Computed values

Bi2Mg4O9 (No. 165), Li_Mg defect, Wyckoff position 4d (1/3, 2/3, 0.31); r2SCAN with HSE06 band edges; (0/−1) thermodynamic transition level above the valence band edge: 1.09 eV; (0/−1) thermodynamic transition level below the conduction band edge: 1.76 eV
SrCa5S6 (No. 12), Li_Sr defect; DD-RSH-CAM; (+1/−1) thermodynamic transition level above the valence band edge: 0.84 eV; (+1/−1) thermodynamic transition level below the conduction band edge: 3.40 eV
K5AuP2 (No. 194), Er_Au defect; r2SCAN+rVV10 with HSE06 band edges (remark: 4f levels left out); (+1/0) thermodynamic transition level above the valence band edge: 0.76 eV; (+1/0) thermodynamic transition level below the conduction band edge: 0.47 eV
orthorhombic perovskite BiInO3 (No. 33), In_i defect; r2SCAN with HSE06 band edges (remark: further charges may be stable); (+3/+1) thermodynamic transition level above the valence band edge: 2.60 eV; (+3/+1) thermodynamic transition level below the conduction band edge: 1.58 eV